Computed values

TaHfS3Se (space group P3m1), on the lattice of VHfS3Se
functional: HSE06
density of states within about 0.2 eV of the Fermi level: 0.336 states/eV per atom

Sc2CuSn (space group P4/mmm)
functional: PBEsol
density: 5.896 g/cm³
mean distance to the nearest neighbour: 2.868 Å
lattice constant a: 3.323 Å
lattice constant c: 6.941 Å
mean distance from the Cu site to its 8 nearest neighbours: 2.811 Å

RuPdGaAl (space group F-43m)
functional: PBEsol
elastic constant C44: 102.8 GPa
Drude plasma energy (mean over directions): 4.938 eV
resistivity times mean free path, ρλ (mean over directions): 13.78 10⁻¹⁶ Ω m²
Poisson's ratio (Hill average): 0.338
longitudinal speed of sound in a polycrystal: 5.638 km/s
transverse speed of sound in a polycrystal: 2.792 km/s

Ge5SSeTe3 (space group Cm), (001)-plane biaxial strain: -2%
functional: LDA
energy relative to the unstrained cell: 4.939 meV/atom
mean in-plane stress, positive in tension: -1.695 GPa